{"compound": "w-ZnO(0001) capacitor (Al(111) electrodes, shorted, V = 0)", "system": "8 cation planes thick, fcc Al strained to fit the film, single domain, planes counted from the interface that the polarization points away from", "method": "r²SCAN+rVV10", "remark": "not checked against measurements; an electrode reconstructed; an interface reacted", "out-of-plane polar cation–anion displacement δz in cation plane 7 [angstrom]": 0.68, "out-of-plane polar cation–anion displacement δz in cation plane 8 [angstrom]": -2.89}